| crystal | space group | system | functional | result |
|---|---|---|---|---|
| Cu6 Nb1 Te8 W1 | P-4m2 | neutral Cu vacancy (site 2 of 3), 32 atoms per supercell | BEEF-vdW | density of electronic states g(E) within roughly 0.4 eV on either side of the Fermi level 0.448 states/eV per atom |
| Bi1 Br6 K1 Na2 | R3 | neutral K self-interstitial, 30 atoms per supercell | LDA | M$_{tot}$ per cell 0.989 μB; largest single-site spin moment (m$_{max}$) 0.388 μB |
| MgLaAg2 | P63/mmc | (11-20) surface, 9.6 Å film | GGA-PBEsol | density of electronic states g(E) within roughly 0.2 eV on either side of the Fermi level 0.787 states/eV per atom |
| cobalt monosilicide (CoSi) | C2/m | - | HSE | density of electronic states g(E) within roughly 0.4 eV on either side of the Fermi level 0.297 states/eV per atom |
| Ca2 Cl3 O2(010) surface | C2/m | d$_{slab}$ = 6.0 Å | GGA-PBEsol | work function Φ 5.90 eV |
| Ag3Cu7 | P4mm | (110) surface, 5.8 Å film | LDA | work function Φ 4.96 eV |
| Bi3SbSe3Te3 | Cm | Pb substituting for Bi (site 2 of 3), 1 in 9 | PET-OMat-S+D3(BJ) (machine-learned potential) | substitution energy -0.15 eV |
| Al8 La1 Sc3 | P3m1 | neutral Sc vacancy (next to 12 Al, 1 La and 3 Sc), 36 atoms per supercell | r²SCAN | density of electronic states g(E) within roughly 0.4 eV on either side of the Fermi level 0.541 states/eV per atom |
| OsAl | Pm-3m | (110) surface, 8.5 Å film | r²SCAN | surface energy σ 2.63 J/m^2 |
| Ba2 Li1 O6 Ru1(110) surface | Fm-3m | d$_{slab}$ = 8.5 Å | r²SCAN | calculated energy band gap 0.00 eV |
| K1 Rb1 S1(010) surface | Pnma | d$_{slab}$ = 9.9 Å | LDA | E$_{vac}$ − E$_{VBM}$ 2.94 eV |
| Hf2 S6 Zr1 | P-31m | - | r2SCAN+D3(BJ) | density ρ 5.288 g/cm^3; nearest-neighbor distance averaged over all atoms 2.538 Å; unit-cell parameter a 6.298 Å; cell length c 5.856 Å; mean bond length at the S site for 3-fold coordination 2.544 Å |